crystal, space group, system, method, remark, result
"indium zinc oxide (amorphous, 5 In per 1 Zn)", -, "O atom (neighbours In at 2.03 Å (which has 5 O), In at 2.07 Å (5 O), In at 2.13 Å (5 O); 3.86 Å from the defect) at an O vacancy with one H 2.3 Å away (charge -1; as H on metal; the missing O was bonded to 1 In and 2 Zn; the metals nearest to the vacant site are Zn at 1.5 Å, Zn at 1.6 Å, In at 1.8 Å, In at 3.0 Å and In at 3.7 Å)", r²SCAN, "such values missed their lab check; a learned potential made the glass; it may ionize in a larger cell; metals trap two of the electrons, and in HSE06 such forms are almost never as stable as charge +1", oxygen-17 quadrupolar coupling C_Q 5.44 MHz; quadrupole asymmetry parameter η 0.13
zinc blende AlAs, F-43m, "missing aluminum atom, net spin 2 μB at charge -1 and 1 μB at charge -2", HISS, the spin is unsure; such values missed their lab check, vertical emission energy for radiative capture of an electron by the defect in charge state -1 0.70 eV; Franck-Condon photoionization energy for electron release from charge -2 1.42 eV; vertical emission energy for radiative capture of a hole by the defect in charge state -2 0.96 eV; vertical absorption energy for exciting a valence band electron to the defect at charge -1 1.68 eV
Ge dangling bond back-bonded to three Ge atoms near the HfO2/Ge(001) interface, -, "0.7 Å into the Ge from interface 2, the lower (001) face of Ge against HfO2, total charge +1, reaction: Ge-H → bare Ge + H in a nearby bond", r²SCAN, "one path at one site in one model; an end point may not be fully relaxed; a carrier stays in the bands, so the reacting atoms have another charge; not checked against measurements", ΔE‡ (forward) 1.64 eV
sixfold-coordinated site on the α-AlF3 (01-12) surface, -, "reaction Al* + 3 F* + 2 CH4(g) → Al vacancy + AlF(CH3)2(g) + 2 HF(g) at a top Al atom (originally bonded to 6 F), 1.92 nm² cell", rev-vdW-DF2//r2SCAN+rVV10, r2SCAN+rVV10 missed its lab check on which materials etch, overall reaction energy per atom removed 8.44 eV
"second transition state in the aqueous oxidation of the Si-Si bond of SiH-Si at a corner of a ten-atom cage cut from silicon and capped with H, as on a (111) face (a cluster model of silicon) by ClO⁻", -, "3 further explicit waters, etchant at 1 mol/L, multistep oxidation; at this point: Si-O forms, Si-Si breaks and O-Cl breaks", B3LYP-D4/C-PCM, -, Si–Si distance to the leaving group 2.437 angstrom; abs(ν_imag) 334 cm-1; forming Si–O bond distance 2.632 angstrom; attack angle relative to the bond to the leaving group 42 deg
α-Ge, -, "oxygen at an interstitial site adjacent to silicon at a substitutional site, at the measured lattice, charge 0, Cs symmetry, local vibrational mode: the 2nd highest of 4", RPBE, -, "ω_harm (64-site cell, 1 k-point) 476 cm-1"
wet chemical oxidation of the Ge-Si bond in SiGe (cluster model GeH(OH)2-SiH3) by aqueous H2O2, -, "3 further explicit waters, etchant at 1 mol/L, multistep oxidation", ωB97M-V/C-PCM//B3LYP-D4, this method missed its lab check; the change with temperature is unreliable; ωB97M-V's barriers for Ge and SiGe are far above those from measured etch rates, "log₁₀(k_TST/s⁻¹) per bond (80 °C, [etchant] = 1 M) -0.1"
amorphous InGaZnO4 surface bearing 6.9 OH groups per nm², -, "reaction O-H* + O-Sn(NMe2)3* → (O)2Sn(NMe2)2* + HNMe2 (later ligand exchange; following O-H* + Sn(NMe2)4 → O-Sn(NMe2)3* + HNMe2; the grafted Sn is bonded to two O of the surface), 1.16 nm² cell", HSE06-D3(BJ)//r2SCAN+rVV10, "r2SCAN+rVV10 missed its lab check on barriers; one patch of a glass that a learned potential made; other bonds change too; the path ends above the lowest product, and the step's own rise may be far lower", "Ea,overall incl. desorption (largest energy increase from any state to a later one) 2.58 eV"
"zinc-blende ZnS(110), with one H2S for each top Zn, a third of them split into SH and H", -, "S atom (in C2H6S; bonded to H and C, and to Zn of the surface; donating an H bond to S) of reacted EtSH (bonded to the surface, from which H2S came loose), coverage 0.82 per nm²", r2SCAN ΔSCF on r2SCAN+rVV10 geometries, "not checked against measurements; the surface is metastable, as it has a lower form; other products may be lower", S 2p3/2 core-level shift (CLS) referenced to S bonded to H and C in gas-phase C2H5SH -0.89 eV; initial-state part of the S 2p3/2 shift (relative to S bonded to H and C in gaseous EtSH) 1.17 eV; final-state (screening) part of the S 2p3/2 shift (relative to S bonded to H and C in gaseous EtSH) -2.06 eV
gaseous FeBr(CO)3, -, name: bromotricarbonyliron, binary-encounter-Bethe (BEB) theory on G0W0 levels//ωB97X-D3(BJ), not checked against measurements; a ground state's spin is unsure, total ionisation cross section σ_ion for 70 eV electrons 16.3 Å²; total ionisation cross section σ_ion for 100 eV electrons 16.6 Å²; total ionisation cross section σ_ion for 200 eV electrons 14.3 Å²; total ionisation cross section σ_ion for 500 eV electrons 9.01 Å²; total ionisation cross section σ_ion for 1000 eV electrons 5.64 Å²
near-interfacial In_i defect in an a-Al2O3/a-InGa3Zn2O8 stack, -, "1.0 Å into the amorphous Al2O3 from interface 1, bonded to 4 O at charge +3, Fermi level at the VBM of amorphous InGa3Zn2O8, against tetragonal In", HISS, one site in one model; includes a wider rearrangement of the stack; the defect moves or rebonds away from this site; not converged with the cell's size; an unsure charge correction; a hybrid's energy for a metal is a doubtful reference; not checked against measurements, formation energy of the +3 charge state -12.20 eV
α-Ga2O3 (R-3c) with Ti on 3.12% of the Ga sites (1.3×10²¹ cm⁻³), -, "periodic array of neutral dopants, at the undoped r2SCAN lattice, site symmetry 1, no spin-orbit coupling", r²SCAN, "not checked against measurements; another form is close in energy, and other methods may prefer it; dopant states pin the Fermi level, so the carrier count is an estimate", mean energy of the third-lowest majority-spin Ti d level in the conduction band above the valence band edge 6.71 eV; bottom of the third-lowest majority-spin Ti d level in the conduction band (above the valence band edge) 6.38 eV; top of the third-lowest majority-spin Ti d level in the conduction band (above the valence band edge) 7.13 eV; occupancy of the third-lowest spin-majority Ti-derived d level within the CB 0.0 %; share on Ti of the third-lowest majority-spin Ti d level in the conduction band 42 %